DFT results

compound, space group, system, method, remark, result
Cu₃Au₂, "P4/m, No. 83", -, r²SCAN, -, shear modulus 35 GPa; Young's modulus 98 GPa
Tb₄PtGa₁₂, "Im3̄m, No. 229", -, r²SCAN, -, bulk modulus 90 GPa
Y₂CuGeBi, "P6₃/mmc, No. 194", -, r²SCAN, -, energy of formation -0.89 eV per atom
LiCN, Pnma, (011) surface, r2SCAN+rVV10, about 0.3 eV more on a face of like energy, semilocal electron affinity 2.10 eV; semilocal ionisation energy 7.67 eV
gallium tantalate (GaTaO₄), "Pnc2, No. 30", Ti substituting for Ga (Ti_Ga), "r2SCAN, against HSE06's band edges", -, "defect's donor level, below the conduction-band bottom 1.21 eV; defect's acceptor level, above the valence-band top 4.63 eV; defect's deepest level, from the nearer band edge 1.21 eV"
HfZr5N3, Cmmm, -, r²SCAN, -, volume 16.0 Å³ per atom
Hf₄TiN₄, "I4/m, No. 87", -, r²SCAN, the magnetic order is undecided, net moment 0.05 μB per atom
Hf4In2CN, P-3m1, -, r²SCAN, -, volume 17.1 Å³ per atom
LiTaTeO6, R3, (02-21) surface, PBEsol, may be polar, surface energy 1.27 J/m²
Sc₂Ti₂N₃, "R3̄m, No. 166", -, r²SCAN, -, bulk modulus 200 GPa
CaMgGe₃O₈, "R3̄m, No. 166", NSP calculation, r²SCAN, -, energy of formation -2.22 eV per atom
AlSiS, "R3̄m, No. 166", -, r2SCAN+rVV10, -, energy of formation -0.68 eV per atom
YCoOs, "Imma, No. 74", -, r²SCAN, -, bulk modulus 155 GPa
Lu2SI2, R-3m, -, r2SCAN+rVV10, -, bulk modulus 34 GPa
Mn2Ga3, P4/m, (121) surface, r²SCAN, -, adsorption energy of whole H2O in r2SCAN -0.44 eV
(112̄0) ZnAlAsS surface, "R3m, No. 160", -, the study of adsorption in HSE06 (starting from r2SCAN's structures), -, adsorption energy of S by HSE06 0.01 eV